Calculated properties

| compound | symmetry | system | functional | remark | result |
|---|---|---|---|---|---|
| MnRh2Al3 | P4/mmm, #123 | -0.75% biaxial strain in the (001) plane | PBEsol+SOC | - | total magnetic moment per atom 0.38 μB/atom |
| ZrTiCu | I4mm, #107 | - | MS-B86bl | - | cell volume per atom 17.3 Å3/atom |
| Mn2NiSi | P4/mmm | - | optB86b-vdW | doubtful: it includes the strain energy of another functional's geometry | formation energy -0.26 eV per atom |
| Sn2PbGeSe8 | P2/m, #10 | - | MS0 | doubtful: it includes the strain energy of another functional's geometry | formation energy -0.09 eV per atom |
| Cr3Si-type V3Ge | - | - | PBEsol+DMFT | - | largest paramagnetic-state d-shell local moment at long times 0.324 μB; highest instantaneous on-site magnetic moment of the d electrons 1.889 μB; m*/m_band 1.332 |
| ZrNbRe2 | P4/mmm, #123 | +2.25% shear strain between [100] and [001] | HSEsol | - | theoretical band-gap energy 0.00 eV |
| Ba2Sb | Fm-3m | - | GGA-PBEsol | - | formation energy -0.88 eV per atom |
| ordered GaTa0.5Nb0.5O4 | P2, #3 | - | SevenNet-0+D3(BJ) (machine-learned potential) | without LO-TO splitting | highest phonon wavenumber at q = 0 (without LO–TO splitting) 787 cm⁻¹ |
| Nb3WO8 | Pm-3m, #221 | +1.6% uniaxial strain along [111] | GGA-PBEsol | - | cell volume per atom 10.0 Å3/atom |
| ZnTiGa2 | P4/mmm, #123 | - | HSE06 | - | theoretical band-gap energy 0.00 eV |
| NbMo5PtIr | Pmm2, #25 | - | GGA-PBEsol | - | softest optical mode frequency at q = 0 (negative if unstable) 74.94 cm⁻¹ |
| Y3Zn2Si | P4/mmm | - | r²SCAN | - | DOS within ~0.2 eV of E_F 0.545 states/eV per atom |